Simulation summary

crystal, symmetry, functional, result
LuOI, "P4/nmm, no. 129", r²SCAN+rVV10, magnitude of e²qQ/h at the O site 0.351 MHz; highest O NQR frequency 0.105 MHz; EFG Vzz (I) -5.63 ×10²¹ V/m²; EFG asymmetry parameter η at the I site 0.00; magnitude of e²qQ/h at the I site 93.7 MHz; highest I NQR frequency 28.1 MHz
CaLaCu10, Pmmm, r2SCAN, magnitude of e²qQ/h at the La site 51.3 MHz; highest La NQR frequency 11.0 MHz
LaAu3Ge, "Cm, no. 8", r2SCAN, magnitude of e²qQ/h at the Ge site 10.2 MHz; highest Ge NQR frequency 1.66 MHz
BaPtGeSi2, "I4mm, no. 107", r2SCAN, magnitude of e²qQ/h at the Ge site 21.7 MHz; highest Ge NQR frequency 3.62 MHz; EFG Vzz (Si) 4.78 ×10²¹ V/m²; EFG asymmetry parameter η at the Si site 0.19
Pd4CuGaP, "P4/mmm, no. 123", r2SCAN, magnitude of e²qQ/h at the Ga site 9.86 MHz; highest Ga NQR frequency 4.93 MHz; EFG Vzz (P) 1.48 ×10²¹ V/m²; EFG asymmetry parameter η at the P site 0.00
beta-MnO2, -, r²SCAN+U, magnitude of e²qQ/h at the O site 7.08 MHz; highest O NQR frequency 2.09 MHz
Sr3TiMoO7, Imm2, r²SCAN+U, magnitude of e²qQ/h at the Mo site 2.26 MHz; highest Mo NQR frequency 0.616 MHz
SrPtBi2, "Cmmm, no. 65", r²SCAN+rVV10, magnitude of e²qQ/h at the Bi site 550 MHz; highest Bi NQR frequency 91.2 MHz